## Cs2NaUOF5 (space group I4mm, No. 107)
r2SCAN+U results
splitting between the top valence band and the next same-spin band: 0.25 eV
separation of the valence-band edges of the two spin channels: 2.63 eV

## NaUI4Br2 (space group C2, No. 5)
r2SCAN+U results
splitting between the top valence band and the next same-spin band: 0.00 eV

## GdTmH2Cl4 (space group P-6m2)
r2SCAN+rVV10 results
splitting between the top valence band and the next same-spin band: 0.22 eV

## Y3IrO7 (space group Cmcm, No. 63)
DFT (r2SCAN) results
splitting between the top valence band and the next same-spin band: 0.00 eV